compound  space group  case  method  remark  result
CuGeO3  C2/m  sheet, 1 layer  LDA  not the ground state  ionization potential (IP) 6.9 eV
ZrTiSn intermetallic  P-62m  (10-10)-oriented surface, 12.9 Å film  r²SCAN  -  electronic density of states near the Fermi level (within about 0.2 eV) 0.979 states/eV per atom